| Formula | Case | Method | Remark | log10 uptake rate ratio (bare Si to Si3N4) at 400 °C | log10 uptake rate ratio (bare Si to Si3N4) at 500 °C | log10 uptake rate ratio (bare Si to Si3N4) at 600 °C |
|---|---|---|---|---|---|---|
| bare Si(100), with buckled dimers (p(2×2)) versus amorphous Si3N4 with 4.3 NH2 and 4.3 NH per nm² | initial uptake of SiCl4 with no inhibitor, precursor at 10 Pa | transition-state theory on r2SCAN+rVV10 (no better than guessing on published processes) | this method missed its lab check on sticking probabilities; first steps on ideal surfaces, not a film's selectivity; one patch of a glass that a learned potential made; the slab has a lower form; this approach missed its lab check on selectivity; uptake on bare Si may be too low | -1.8 | -1.4 | -1.2 |